Calculated properties

Q: What does r2SCAN give for Ca3Sc4O8 (R-3m)?
A: The α_sol (flat surface) is 53 %, the luminous transmittance in daylight (10 nm film) is 93 %, the −ε1/ε2 at 633 nm is 0.21, the power reflection coefficient at 633 nm is 33 %, the difference in reflectivity between polarization directions at a wavelength of 633 nm is 39 points and the imaginary part of the interband dielectric function averaged over 800–2500 nm is 2.2.

Q: What does r2SCAN give for TaMn2 (Fd-3m)?
A: The α_sol (flat surface) is 39 %, the luminous transmittance in daylight (10 nm film) is 15 %, the −ε1/ε2 at 633 nm is 0.00, the power reflection coefficient at 633 nm is 57 %, the imaginary part of the interband dielectric function averaged over 800–2500 nm is 49.6 and the mean absorption cross section per unit volume of a small sphere in water at wavelengths from 700 to 1350 nm is 3.7 μm² per μm³.

Q: What does r2SCAN give for MnCo2Ga4 (P4/mmm, No. 123)?
A: The α_sol (flat surface) is 45 %, the luminous transmittance in daylight (10 nm film) is 19 %, the −ε1/ε2 at 300 nm is 0.00 and the power reflection coefficient at 300 nm is 41 %.